Simulation summary

We ran transition-state theory on PBE0-D3(BJ) on the gas-phase reaction Ge(nPr)Cl3 → GeHCl3 + propene (remark: not checked against measurements) and found that its log10 of the high-pressure-limit rate constant in s⁻¹ at 200 °C is -22.6, its log10 of the high-pressure-limit rate constant in s⁻¹ at 300 °C is -16.3 and its log10 of the high-pressure-limit rate constant in s⁻¹ at 400 °C is -11.8.
We ran transition-state theory on RPBE with r2SCAN+rVV10's prefactor on an isolated Ru adatom on Nb(110) (remark: the same calculation in r2SCAN+rVV10 missed its lab check on barriers) and found that its single-path hopping rate in the most favourable direction at 25 °C is 12000 s⁻¹, its single-path hopping rate in the most favourable direction at 100 °C is 500000 s⁻¹, its single-path hopping rate in the most favourable direction at 250 °C is 3.5e+07 s⁻¹ and its single-path hopping rate in the most favourable direction at 400 °C is 3.7e+08 s⁻¹.
When the splitting of MoO2(OH)-OMoO2OH (model cluster for MoO3) at its Mo–O bond by the HF2⁻ anion together with the NH4⁺ cation in aqueous medium (3 additional explicit water molecules, 1 M preassociated etchant, incoming ligand binds to the metal first) is calculated with LC-ωPBE-D3(BJ)/SMD//B3LYP-D4 (remark: this method missed its lab check; in ωB97M-V/SMD it lies below a neighboring minimum, so is no barrier from that side; includes the metal's uptake of water; the metal may hold too few waters; forms with a further bridge, which can be much lower, were left out), the ΔG_TS2 (Mo-O breaking + 2 H transfers, T = 25 °C, relative to the free reactants) is 10.5 kJ mol⁻¹.
We ran rev-vdW-DF2 on an antiparallel bilayer of H-WTe2 on H-MoTe2 in AbA CbC stacking (sites lettered from the bottom, anions in capitals, strained to a common lattice) (remark: not checked against measurements) and found that its Δφ (electrostatic potential in vacuum, above minus below) is 41.2 mV, its rigid-layer shear mode frequency is 9.0 cm⁻¹ and its layer-breathing phonon frequency with the layers treated as rigid is 20.9 cm⁻¹.
When an O atom (bonded to 2 In and 2 Zn; 2.68 Å from the defect) at an O vacancy holding one H (charge -1; as H on metal; the missing O was bonded to 3 In and 1 Zn; nearest metals In at 1.7 Å, In at 2.1 Å, In at 2.5 Å, In at 2.7 Å and Zn at 3.7 Å) in amorphous indium gallium zinc oxide with an atomic ratio of In:Ga:Zn = 3:1:2 is calculated with r2SCAN (remark: such values missed their lab check; a learned potential made the glass; it may ionize in a larger cell; metals trap two of the electrons, and in HSE06 such forms are almost never as stable as charge +1), the ¹⁷O quadrupole coupling constant (C_Q) is -3.09 MHz and the EFG asymmetry parameter η is 0.67.
When one CH4 molecule in hydrogenated amorphous SiC with 42 atomic percent hydrogen (simulated as Si40C44H60) (most favorable site in one cell, center to nearest glass atom 2.69 Å before insertion, shortest contact after insertion 2.19 Å for H–H, no thermal motion) is calculated with r2SCAN+rVV10 (remark: the glass is a bond-switching model), the QTAIM charge of the molecule is -0.01 e, the length of the molecule's longest bond is 1.094 Å, the max. glass-atom displacement is 0.04 Å and the strain energy E_strain of the host glass is 0.00 eV.
We ran ωB97M-V//ωB97X-D3(BJ) on the gas-phase ion-pair dissociation e⁻ + ScI2(OH) → ScI(OH)⁺ + I⁻ + e⁻ (remark: not checked against measurements) and found that its 0 K thermochemical threshold energy is 7.25 eV.
When MoCl5 adsorbed on a full inhibitor layer of aniline (bound by aniline → C6H6N* + ½ H2; 2.0 per nm²) on bare cobalt(0001) (surface cell area 1.47 nm²) is calculated with transition-state theory on optB88-vdW//r2SCAN+rVV10 (remark: not checked against measurements; the inhibitors move aside, over an unknown barrier; with estimated vibrations), the Arrhenius Ea for molecular desorption at 400 °C is 3.13 eV, the base-10 logarithm of the rate constant for desorption of the intact molecule in s⁻¹ at 250 °C is -12.2, the base-10 logarithm of the rate constant for desorption of the intact molecule in s⁻¹ at 400 °C is -5.5 and the base-10 logarithm of the rate constant for desorption of the intact molecule in s⁻¹ at 550 °C is -1.2.
We ran detailed balance with unit sticking on r2SCAN+rVV10//rev-vdW-DF2 on SiBrI3 on the Si-terminated (110) surface of Mo3Si (remark: the same calculation in rev-vdW-DF2 missed its lab check on binding energies) and found that its log10 of the rate constant for desorption in s⁻¹ at 200 °C is -7.2, its log10 of the rate constant for desorption in s⁻¹ at 300 °C is -2.9 and its log10 of the rate constant for desorption in s⁻¹ at 400 °C is 0.0.
We ran r2SCAN on an N vacancy near the interface of Si2N2O on Si(001) (2.6 Å into the amorphous Si2N2O from interface 2, at a site bonded to 3 Si, Fermi level at the VBM of Si, against N2 molecules) (remark: one site in one model; the defect moves or rebonds away from this site; not checked against measurements) and found that its formation energy of the defect with charge q = +1 is 2.99 eV.
We ran r2SCAN+rVV10//rev-vdW-DF2 on RhCl(CO)2* → Rh(CO)2* + Cl* on Rh(111) precovered with 4.0 NH/nm² (supercell area of 1.01 nm²) (remark: the same calculation in rev-vdW-DF2 missed its lab check on clean surfaces' barriers; the slab's lower magnetic state isn't used) and found that its energy barrier for the surface reaction from the adsorbed initial state is 0.63 eV, its apparent activation energy relative to the gas-phase reactant is -3.32 eV and its transition-state energy relative to that on the clean surface, both referenced to the gas phase is 0.56 eV.
We ran r2SCAN+rVV10 on the removal of one surface atom as Mo(g) on Mo(110) slab, initially bare, with S surface coverage of 10.7 atoms per square nanometre (0.84 nm² supercell) (remark: not checked against measurements; an upper bound) and found that its removal energy at the easiest site found, with any ligands taken from the surface is 5.88 eV.
When Si-N bond breaking by H2O, with assistance from H3PO4, in the water-solvated Si(OH)3-NHCH3 cluster model of SiCN (microsolvated by 3 extra waters, 1 mol/L etchant, associative route) is calculated with ωB97M-V/SMD//B3LYP-D4 (remark: this method missed its lab check), the Eel(reactant complex) − Eel(separated reactants) is -90.6 kJ mol⁻¹, the electronic energy of transition state 1 (silicon–oxygen bond formation) referenced to the infinitely separated reactants is -77.3 kJ mol⁻¹, the electronic energy ΔE of the first intermediate (an adduct) with the separated reactants as zero is -93.4 kJ mol⁻¹, the ΔE(TS2, H transfer) relative to separated reactants is -90.2 kJ mol⁻¹, the electronic energy of the adduct intermediate IM2 with respect to the separated reactants is -103.2 kJ mol⁻¹ and the E_elec(TS3, Si–N cleavage) − ΣE_elec(isolated reactants) is -70.3 kJ mol⁻¹.
We ran ωB97M(2)//PBE0-D3(BJ) on the gas-phase reaction Ru(PhEt)(dmbd) → Ru(PhEt) + dmbd (PhEt: ethylbenzene, dmbd: 2,3-dimethylbutadiene) (remark: not checked against measurements; far from the other functionals) and found that its BDE at 298 K is 407.7 kJ mol⁻¹.
When bis(cyclopentadienyl)ruthenium adsorbed on Si(100)-(2×1), with one H on each dimer atom (1.18 nm² cell, gas at 10 Pa) is calculated with transition-state theory on r2SCAN+rVV10 (remark: not checked against measurements), the common logarithm of the fraction of sites occupied by the intact molecule at equilibrium at 250 °C, disregarding reactions is -7.7.
When migration of the oxygen interstitial in cubic AuAl2 (space group Fm-3m) (H2O and H2 partial pressures of 1 bar each, dilute-solution approximation, compound formation neglected) is calculated with r2SCAN + harmonic transition-state theory (remark: not checked against measurements), the log10 permeability in atoms/(m·s) at 100 °C is 10.7, the log10 permeability in atoms/(m·s) at 400 °C is 15.1 and the log10 permeability in atoms/(m·s) at 800 °C is 17.3.
We ran HSE06 on r2SCAN+rVV10 geometries on Hf0.5Zr0.5O2 (polar orthorhombic Pca2₁) doped with Ca on 3.12% of the cation sublattice and charge-balanced by vacancies on 1.56% of O sites (epitaxial constraint: polar phase (001), biaxial strain +1%, orientation of lowest energy for this phase, 1 SQS, Zr16Hf15CaO63) (remark: not checked against measurements) and found that its calculated energy gap (counting any defect levels) is 5.12 eV.
We ran r2SCAN+rVV10 on a freestanding MoS2 monolayer with adsorbed H2 (undissociated, 0.72 molecules/nm²) and found that its adsorbate net charge from Bader analysis is 0.00 e and its adsorption-induced change in vacuum level, ΔE_vac is 0.00 eV.
When the etch step (*O)3SiF + H2O(g) + H2O(g) → (*O)2SiF(OH) + *OH + H2O(g) (H2O breaking the Si-O back bond, with a second H2O as the proton's relay) on a-SiO2 with 4.1 surface OH sites per nm² (reacting Si: initial d(Si-F) = 1.58 Å, d(Si-O) = 1.60, 1.61, 1.63 Å, 1.61 Å bond broken, 1.45 nm² supercell) is calculated with HSE06-D3(BJ)//r2SCAN+rVV10 (remark: not checked against measurements; one patch of a glass that a learned potential made; one site of one small amorphous model; the reference surface relaxed to a lower form; the surface is metastable, as it has a lower form), the energy change on co-adsorbing the two unreacted molecules (negative means bound) is -1.15 eV.
We ran DD-RSH-CAM on Bi_In in zinc-blende InAs (remark: a further charge may be stable; this method missed its lab check) and found that its lower limit of the stable charge states is 0.00 e.
When an In atom (bonded to 5 O at 2.10 to 2.18 Å) in amorphous In-Zn-O with In:Zn = 1:3 (melt-quench model no. 3, without defects) is calculated with HSE06 on r2SCAN geometries (remark: such values missed their lab check, which had only other elements; a learned potential made the glass), the ¹¹⁵In quadrupolar coupling constant C_Q is 219 MHz.
When the transition state of the gas-phase addition Ta((CH3)3CN)(N(CH3)2)3 + H2O → Ta((CH3)3CNH)(N(CH3)2)3(OH) (on the singlet surface) is calculated with ωB97X-D3(BJ), the breaking hydrogen–oxygen bond distance is 1.21 Å, the Mayer bond order for the H-O bond being cleaved is 0.51, the forming Ta–O bond length is 2.34 Å, the MBO of the forming Ta–O bond is 0.52, the forming H–N bond length is 1.32 Å and the MBO of the forming H–N bond is 0.35.
When an O atom (bonded to 4 In; 3.28 Å from the defect) at an O vacancy holding one H (charge +1; as H on metal; the missing O was bonded to 2 In, 1 Ga and 1 Zn; nearest metals Ga at 1.7 Å, Zn at 2.0 Å, In at 2.6 Å, In at 2.9 Å and Ga at 3.2 Å) in amorphous InGaZnO4 of low density (5.53 g/cm³) is calculated with HSE06 on r2SCAN geometries (remark: such values missed their lab check; a learned potential made the glass), the ¹⁷O quadrupole coupling constant (C_Q) is 2.85 MHz.
We ran rev-vdW-DF2 on MeCHO adsorbed on W(110), with half a layer of O in threefold hollows (2×1) (undissociated, 0.88 molecules/nm²) (remark: not checked against measurements) and found that its adsorption energy, negative when adsorption is favourable is -1.52 eV.
When Hf0.5Zr0.5O2 + 6.25 at.% Ce (cation basis), orthorhombic Pbca, antipolar (epitaxial constraint: polar phase (111), biaxial strain +3%, orientation of lowest energy for this phase, 1 SQS, Hf15Zr15Ce2O64) is calculated with r2SCAN (remark: not checked against measurements), the shortest edge length of the pseudo-cubic unit cell is 5.134 Å, the intermediate-length cell edge in the pseudocubic setting is 5.160 Å and the length of the longest pseudocubic cell edge is 5.332 Å.
When the reaction TaCpN(CO)* → TaCpN* + CO* on N-terminated ε-TaN(10-11) is calculated with rev-vdW-DF2 (remark: this method missed its lab check), the energy barrier for the surface reaction from the adsorbed initial state is 0.59 eV.
When the reaction Hf(NEtMe)4 → Hf(NEtMe)3* + NEtMe* (Hf(NEtMe)4 = tetrakis(ethylmethylamido)hafnium) on amorphous Al2O3 film surface with an areal OH density of 7.2/nm² (surface cell area 2.22 nm²) is calculated with HSE06-D3(BJ)//r2SCAN+rVV10 (remark: r2SCAN+rVV10 missed its lab check on barriers; one patch of a glass that a learned potential made; the slab has a lower form), the saddle-point energy relative to the isolated reactants is -0.67 eV.
When the gas-phase reaction S(OMe)2 → SH(OMe) + HCHO is calculated with transition-state theory on PBE0-D3(BJ) (remark: not checked against measurements), the log10 of the high-pressure-limit rate constant in s⁻¹ at 200 °C is -21.8, the log10 of the high-pressure-limit rate constant in s⁻¹ at 300 °C is -15.6 and the log10 of the high-pressure-limit rate constant in s⁻¹ at 400 °C is -11.3.
We ran r2SCAN on a Ga atom (bonded to 4 O; 3.65 Å from the defect) at an O vacancy holding one H (charge -1; as H on metal; the missing O was bonded to 1 In and 2 Ga; nearest metals Ga at 1.7 Å, In at 1.8 Å, Ga at 2.3 Å, Ga at 3.2 Å and Ga at 3.3 Å) in amorphous indium gallium zinc oxide with an atomic ratio of In:Ga:Zn = 1:4:1 (remark: such values missed their lab check; a learned potential made the glass; metals trap two of the electrons, and in HSE06 such forms are almost never as stable as charge +1) and found that its ⁷¹Ga quadrupole coupling C_Q (eQV_zz/h) is 21.5 MHz and its EFG asymmetry parameter η is 0.08.
When one Cu atom on free-standing monolayer h-BN with a single B vacancy is calculated with r2SCAN+rVV10 (remark: not checked against measurements; assumes that the spin changes freely; leaving the opening costs more), the barrier to cross the sheet from its landing position is 0.66 eV.
When fluorine trapped by the titanium vacancy in tetragonal TiAl3 (space group I4/mmm) (F neighboring 3 Al, incl. Ti vacancy formation, μ_F from HF with H2 as product, μ_Ti from pure Ti) is calculated with r2SCAN+rVV10 on rescaled r2SCAN geometries (remark: not checked against measurements), the solution energy E_sol excluding zero-point energy is 2.47 eV and the energy of solution corrected for zero-point vibrations using r2SCAN frequencies is 2.40 eV.
We ran r2SCAN on the Cl_O defect in a-In-Ga-Zn-O with a cation ratio of In:Ga:Zn = 10:1:1 (charge +1, as a chloride ion, with Cl bonded to In at 2.52 Å, In at 2.59 Å, In at 2.61 Å, In at 2.96 Å) (remark: a learned potential made the glass) and found that its highest harmonic wavenumber of the defect with the host atoms frozen is 302 cm⁻¹ and its net atomic charge of that Cl from Bader analysis is -0.65 e.